Simulation summary

r2SCAN+rVV10 gives In-substituted m-phase HfO2 (P21/c) with an In cation fraction of 6.25% and a compensating O-vacancy fraction of 1.56% (coherent with the (001) plane of the polar phase at -2% biaxial strain, in its own most stable orientation, one SQS supercell (Hf30In2O63)) a mean O charge state from Bader partitioning, positive for electron loss of -1.35 e.